DFT results

Compound	Space group	Case	Functional	Result
FeRu3Al12	Amm2	-0.75% biaxial strain in the (001) plane	r²SCAN	maximum first-shell Al–neighbour separation r_max 2.559 Å; perpendicular strain ε⊥ along the (001) normal 0.426 %
Pd6CoAl2	Fmmm, no. 69	biaxial ε∥ = -2%, (001) plane	PBEsol	maximum first-shell Al–neighbour separation r_max 2.992 Å; perpendicular strain ε⊥ along the (001) normal 2.520 %
Hf7AlC2N2	Pmm2, no. 25	-	r²SCAN	maximum first-shell Al–neighbour separation r_max 2.073 Å
Ag2Al2S3Te	C2, no. 5	+1.6% [001] uniaxial strain	HSE06	maximum first-shell Al–neighbour separation r_max 2.270 Å; mean transverse strain ε_trans -0.634 %
CoAl2SO8	Cmmm	+0.8% biaxial strain in the (001) plane	HSE06	maximum first-shell Al–neighbour separation r_max 2.032 Å; perpendicular strain ε⊥ along the (001) normal -0.326 %
In3Al2P2N2As	Pm	+3% uniaxial strain along [001]	r²SCAN	maximum first-shell Al–neighbour separation r_max 2.483 Å; mean transverse strain ε_trans -0.744 %
CuHg2AlTe4	Pmn21	-1% uniaxial strain along [100]	r²SCAN	maximum first-shell Al–neighbour separation r_max 2.644 Å; mean transverse strain ε_trans 0.296 %
GaAlN2	Cm, no. 8	biaxial ε∥ = -1.6%, (001) plane	r²SCAN	maximum first-shell Al–neighbour separation r_max 1.896 Å; perpendicular strain ε⊥ along the (001) normal 1.136 %
Y4Al5Zn	Amm2, no. 38	-	r²SCAN	maximum first-shell Al–neighbour separation r_max 2.652 Å
AlNbO4	P21212	+1% biaxial strain in the (100) plane	PBEsol	maximum first-shell Al–neighbour separation r_max 1.995 Å; perpendicular strain ε⊥ along the (100) normal -1.035 %
TiTaPt2AlCu3	Pmm2, no. 25	-	r²SCAN	maximum first-shell Al–neighbour separation r_max 2.799 Å
Co2Ni2AgAl5	P2/m, no. 10	P = 4 GPa	r²SCAN	maximum first-shell Al–neighbour separation r_max 3.089 Å; ΔV/V -2.258 %
LaAlSe2	Cm, no. 8	P = 3 GPa	HSE06	maximum first-shell Al–neighbour separation r_max 2.582 Å; ΔV/V -4.592 %
In3Al2P3Sb2	Imm2	-0.5% uniaxial strain along [100]	r²SCAN	maximum first-shell Al–neighbour separation r_max 2.637 Å; mean transverse strain ε_trans 0.135 %
In2Ga3AlAs6	C222, no. 21	-	HSE06	maximum first-shell Al–neighbour separation r_max 2.466 Å
Al2PAs	R3m, no. 160	biaxial ε∥ = -2.4%, (10-10) plane	HSE06	maximum first-shell Al–neighbour separation r_max 2.421 Å; perpendicular strain ε⊥ along the (10-10) normal 1.638 %
Sr2NiAuAl4	Amm2	-2% biaxial strain in the (001) plane	r²SCAN	maximum first-shell Al–neighbour separation r_max 2.965 Å; perpendicular strain ε⊥ along the (001) normal 1.395 %
Co4Al3Ge	Pmmm	-2% uniaxial strain along [001]	PBEsol	maximum first-shell Al–neighbour separation r_max 2.951 Å; mean transverse strain ε_trans 0.899 %
Co5PdAl6	Cmmm, no. 65	+1% [010] uniaxial strain	PBEsol	maximum first-shell Al–neighbour separation r_max 2.994 Å; mean transverse strain ε_trans -0.342 %
TiNbMoAl2	P-1, no. 2	-1% [001] uniaxial strain	r²SCAN	maximum first-shell Al–neighbour separation r_max 3.121 Å; mean transverse strain ε_trans 0.354 %
YScAl4N6	Pm, no. 6	-1.2% [001] uniaxial strain	PBEsol	maximum first-shell Al–neighbour separation r_max 2.221 Å; mean transverse strain ε_trans 0.205 %
Cr4Al11	P-1	+2.4% uniaxial strain along [100]	PBEsol	maximum first-shell Al–neighbour separation r_max 3.283 Å; mean transverse strain ε_trans -0.407 %
In2GaAlSb2As2	Cm	+0.8% uniaxial strain along [001]	r²SCAN	maximum first-shell Al–neighbour separation r_max 2.754 Å; mean transverse strain ε_trans -0.196 %
Ni4Ru3Al	Pmmm, no. 47	-	r²SCAN	maximum first-shell Al–neighbour separation r_max 2.582 Å
In2AlGaSe4	P1, no. 1	biaxial ε∥ = +1.6%, (010) plane	PBEsol	maximum first-shell Al–neighbour separation r_max 2.440 Å; perpendicular strain ε⊥ along the (010) normal -1.473 %
GaAl5As6	Pmm2	at 0.5 GPa	PBEsol	maximum first-shell Al–neighbour separation r_max 2.456 Å; ΔV/V -0.678 %
Ce2Ru2Al2C	C2/m, no. 12	-0.5% [100] uniaxial strain	PBEsol	maximum first-shell Al–neighbour separation r_max 2.741 Å; mean transverse strain ε_trans 0.151 %
Ca2AlCrF10	P-1, no. 2	-	HSE06	maximum first-shell Al–neighbour separation r_max 1.869 Å
calcium titanate-type magnesium aluminium oxide	-	biaxial ε∥ = +1.2%, (001) plane	r²SCAN	maximum first-shell Al–neighbour separation r_max 1.997 Å; perpendicular strain ε⊥ along the (001) normal -0.609 %
Mn2Co2Al7	C2/m, no. 12	biaxial ε∥ = +2%, (001) plane	r²SCAN	maximum first-shell Al–neighbour separation r_max 2.949 Å; perpendicular strain ε⊥ along the (001) normal -0.983 %
Ru2Ni3Al3Si2	Amm2, no. 38	biaxial ε∥ = +2%, (001) plane	r²SCAN	maximum first-shell Al–neighbour separation r_max 2.981 Å; perpendicular strain ε⊥ along the (001) normal -1.500 %
Zr2Al3	Fdd2, no. 43	biaxial ε∥ = -3%, (001) plane	r²SCAN	maximum first-shell Al–neighbour separation r_max 3.313 Å; perpendicular strain ε⊥ along the (001) normal 1.919 %